Calculated properties

According to r2SCAN+rVV10, the (210) surface of brookite (Pbca) TiO2 (long lattice axis a, μ_H2O of -1.0 eV relative to the gas-phase molecule's energy at 0 K, lowest termination found) (remark: not checked against measurements) has a water coverage of 5.5 H2O per nm².
At the r2SCAN+rVV10 level, the (11-20) surface of α (corundum, R-3c) Ga2O3 (Δμ_H2O = -1.0 eV relative to a free H2O molecule at 0 K, lowest-energy termination found) (remark: not checked against measurements) shows a water coverage of 10.3 H2O per nm².